First-principles data

formula, symmetry, system, method, remark, result, experiment
TaMnNi2, I4/mmm, -, PBEsol, -, reflectance R at λ = 589 nm 58.79 %; index of refraction at 589 nm 4.088; absorption index k at 589 nm 3.714; index of refraction at 193 nm 1.028, -
Ag2BiSb, Pmma, superlattice with 1/1 periodicity, PBEsol, doubtful, reflectance R at λ = 589 nm 72.57 %; index of refraction at 589 nm 1.988; absorption index k at 589 nm 4.479, -
Nb2SiB, P63/mmc, -, r2SCAN, -, reflectance R at λ = 589 nm 48.66 %; index of refraction at 589 nm 4.088; absorption index k at 589 nm 2.442; index of refraction at 193 nm 1.882; absorption index k at 193 nm 2.380, -
ZrTa2N, P4/nmm, -, r2SCAN, -, reflectance R at λ = 589 nm 53.54 %; index of refraction at 589 nm 2.369; index of refraction at 193 nm 2.080; absorption index k at 193 nm 2.511, -
RuIrNi4Al2C, P4/mmm, superlattice with 2/2 periodicity, r2SCAN, -, reflectance R at λ = 589 nm 58.26 %; index of refraction at 589 nm 2.610; absorption index k at 589 nm 3.462; index of refraction at 193 nm 2.080; absorption index k at 193 nm 1.782, -
Th2CuAgAs2O2, P-4m2, -, TPSS, -, reflectance R at λ = 589 nm 46.37 %; index of refraction at 589 nm 4.394; absorption index k at 589 nm 1.918; index of refraction at 193 nm 2.208; absorption index k at 193 nm 1.704, -
PtMg3, Pm-3m, -, PBEsol, -, reflectance R at λ = 589 nm 83.14 %; index of refraction at 589 nm 0.810; absorption index k at 193 nm 1.466, -
Ta2RhAuCo2Cd2, P-4m2, superlattice with 2/2 periodicity, PBEsol, -, reflectance R at λ = 589 nm 56.18 %; index of refraction at 589 nm 3.746; absorption index k at 589 nm 3.416; index of refraction at 193 nm 1.540; absorption index k at 193 nm 2.001, -
IrCoSi, P4/nmm, -, PBEsol, -, reflectance R at λ = 589 nm 48.05 %; index of refraction at 589 nm 3.303; index of refraction at 193 nm 2.059; absorption index k at 193 nm 2.020, -
NiSnBiSb, Pm, 1 + 1 superlattice, PBEsol, -, reflectance R at λ = 589 nm 54.26 %; index of refraction at 589 nm 2.610; absorption index k at 589 nm 3.129; index of refraction at 193 nm 0.868; absorption index k at 193 nm 1.871, -
VCr2, Fd-3m, -, r2SCAN, -, reflectance R at λ = 589 nm 66.79 %; absorption index k at 193 nm 2.437, -
CdTi2C, R-3m, -, r2SCAN, -, reflectance R at λ = 589 nm 49.86 %; index of refraction at 589 nm 2.913; absorption index k at 589 nm 2.816; index of refraction at 193 nm 1.325; absorption index k at 193 nm 2.287, -
Ga4N2PAs, Amm2, -, r2SCAN, -, reflectance R at λ = 589 nm 25.53 %; index of refraction at 589 nm 3.013; absorption index k at 589 nm 0.283; index of refraction at 193 nm 2.400; absorption index k at 193 nm 2.224, -
NbZn2Tl, P4/mmm, -, r2SCAN, -, reflectance R at λ = 589 nm 48.61 %; index of refraction at 589 nm 4.033; absorption index k at 589 nm 2.462; index of refraction at 193 nm 1.307; absorption index k at 193 nm 3.115, -
SrSiO3, Pm-3m, -, HSE06+BSE, -, reflectance R at λ = 589 nm 10.82 %; index of refraction at 589 nm 1.980, "SrSiO3 (monoclinic): refractive index = 1.599 (at 589 nm, smaller of two listed indices)"
Zr4MnFeZn2, P4/mmm, superlattice with 1/1 periodicity, LDA, -, reflectance R at λ = 589 nm 55.93 %; index of refraction at 589 nm 3.552; absorption index k at 589 nm 3.394; index of refraction at 193 nm 1.110; absorption index k at 193 nm 2.285, -